Compound & Symmetry & System & Theory & Remark & Change in the work of rigid separation from the pure host value, per tin atom [eV] & Rigid-block cohesive strength estimated at the separation of maximum traction in r2SCAN [GPa] & Relative shift of the maximum traction from the pure-crystal value, estimated at the opening of maximum traction in r2SCAN [%] \\
\hline
Ir & Fm-3m & decohesion at a (111) layer of tin atoms substituting for iridium, Sn areal density 3.91 nm⁻², i.e. 1 per 4 in-plane primitive cells, uncharged cell, interlayer spacing 2.22 Å at the cut & PBEsol on rescaled r2SCAN geometries & not checked against measurements & -1.27 & 37.5 & -16.3 \\